## Ag3In2Ge (space group P6/mmm)
hybrid DFT (HSE06) results
calculated band gap: 0.0 eV

## HfTi2O (space group Cmmm)
LDA+SOC results
calculated band gap: 0.0 eV

## Cd2MgSeTe2 (space group Imm2)
DFT-PBEsol results
calculated band gap: 0.9 eV

## Ba2Zn3Al (space group Cm)
hybrid DFT (HSE06) results
calculated band gap: 0.0 eV

## MnFe2 (space group Cmcm), +2.4% biaxial strain parallel to (100), zero out-of-plane strain
hybrid DFT (HSE06) results
calculated band gap: 0.0 eV

## CdGe2I6 (space group C2/m)
hybrid DFT (HSE06) results
calculated band gap: 2.7 eV

## Sn2TiS3Se3 (space group P3m1), at 2 GPa
hybrid DFT (HSE06) results
calculated band gap: 0.9 eV

## In3P2As (space group P-3m1), uniaxial strain ∥ [0001]: -0.5%
hybrid DFT (HSE06) results
calculated band gap: 0.0 eV